CdZnTe₂(001) covered by Au by r2SCAN => interface energy 0.63 J/m²
CdTe(110) covered by MoSi₂ by r2SCAN with HSE06 band edges (remark: this method failed a lab check: a barrier's change between two contacts on one III–V crystal; this method failed a lab check: a barrier's change between two nitrides or other such compounds on Si or Ge) => electron barrier 0.31 eV, hole barrier 0.93 eV